| Formula | Symmetry | Method | Result |
|---|---|---|---|
| SnPtTe4 | Imma | r2SCAN | Debye characteristic temperature from elastic data 167.7 K |
| V5Pd | Cmmm | PBEsol | Debye characteristic temperature from elastic data 458.4 K |
| BAl2As2Sb | Pm | MACE-MPA-0 (machine-learned potential) | Debye characteristic temperature from elastic data 331.9 K |
| PdRh2 | I4/mmm | HSE06 | Debye characteristic temperature from elastic data 395.8 K |
| chalcopyrite ZnSiN2 | - | PBEsol | Debye characteristic temperature from elastic data 752.7 K |
| Hg5SSeTe3 | Cm | PBEsol | Debye characteristic temperature from elastic data 142.3 K |
| RaAlO6I | P312 | LDA | Debye characteristic temperature from elastic data 386.5 K |
| K4AuICl2 | P2/m | MACE-MPA-0 (machine-learned potential) | Debye characteristic temperature from elastic data 148.4 K |
| LiIrS2 | P-3m1 | rev-vdW-DF2 | Debye characteristic temperature from elastic data 337.4 K |
| Ga2AlB3N2Sb4 | Cm | r2SCAN | Debye characteristic temperature from elastic data 352.7 K |
| MgZnGe2P4 | I-4 | PBEsol | Debye characteristic temperature from elastic data 395.9 K |
| Li5PS | P4/mmm | SOGGA | Debye characteristic temperature from elastic data 660.7 K |
| B2CSe | I-42d | PBEsol | Debye characteristic temperature from elastic data 946.1 K |
| TaPdCu | P-6m2 | HSE06 | Debye characteristic temperature from elastic data 299.9 K |
| Heusler FeCo2Sn | Fm-3m | PBEsol | Debye characteristic temperature from elastic data 342.5 K |
| Mg2Cd5Te7 | R3m | PBEsol | Debye characteristic temperature from elastic data 164.6 K |
| NbPtCu2 | P4/mmm | PBEsol | Debye characteristic temperature from elastic data 197.0 K |
| Ca2ZnO2ClBr | I4mm | GAM | Debye characteristic temperature from elastic data 296.2 K |
| BeCuInSe3 | Cm | PBEsol | Debye characteristic temperature from elastic data 276.2 K |
| Ba5SSe4 | Immm | PBEsol | Debye characteristic temperature from elastic data 220.5 K; reciprocal of the direction-averaged inverse hole effective mass 0.479 m₀ |
| CaLaSe2 | P4/mmm | PBEsol | Debye characteristic temperature from elastic data 289.0 K |
| Ga3In2Bi3Sb2 | C2 | PET-OMat-S (machine-learned potential) | Debye characteristic temperature from elastic data 176.7 K |
| Ag4I3Cl | Pm-3m | PET-OMAD-S (machine-learned potential) | Debye characteristic temperature from elastic data 148.2 K |
| RhPtZnGa | Pmmm | HSE06 | Debye characteristic temperature from elastic data 339.0 K |
| Rb4Au2HCl | P2/m | HISS | Debye characteristic temperature from elastic data 117.5 K |
| Li2CdI4 | C2/m | LC-ωPBE | Debye characteristic temperature from elastic data 128.6 K |
| HfSn2SiO8 | I-4m2 | PBEsol | Debye characteristic temperature from elastic data 439.0 K |
| Ba2SrS3 | P-3m1 | r2SCAN | Debye characteristic temperature from elastic data 276.8 K |
| HfPdGa2 | P4/mmm | HSE06 | Debye characteristic temperature from elastic data 301.8 K |
| NaLi2S9 | Imm2 | PBEsol | Debye characteristic temperature from elastic data 287.6 K |
| PbCdSTe | R3m | r2SCAN | Debye characteristic temperature from elastic data 127.5 K |
| PtIr2 | P-3m1 | PBEsol | Debye characteristic temperature from elastic data 378.6 K |